Computed values

The band of the antisymmetric Si-C stretch of CH3 bonded to Si (mixed with the motion of the slab's own bonds; rock of CH3 bonded to Si; 2 modes per cell) at the reacting site before the step O-SiMe3* + HfCl4 → O-HfCl3* + SiMe3Cl (earlier: SiMe3(NMe2) binds at O-H and loses NMe2 as HNMe2) on α-cristobalite SiO2(101) with 4.9 single silanols per nm² (1.6 nm² cell) was studied in rev-vdW-DF2 (remark: not checked against measurements; less sure, as it couples to atoms that were held), where its IR intensity per cell with the field normal to the surface equals 0.1 km/mol.